Compound & Space group & Case & Functional & Average DOS within approximately ±0.4 eV of the Fermi level [states/eV per atom] \\
\hline
La$_2$Pt$_4$SnSi$_3$ & P-4m2 & - & OFR2 & 0.508 \\
Mo2C & I4/mcm & - & AM05 & 0.618 \\
InSb-IV & Cmcm & Co-on-In substitution (Co$_{\mathrm{In}}$) (site 1 of 2), on 1 of 12 sublattice sites & r2SCAN & 0.415 \\
MgTi2Nb & P4/mmm & Hf substituting for Ti, 1 in 16 & OFR2 & 1.291 \\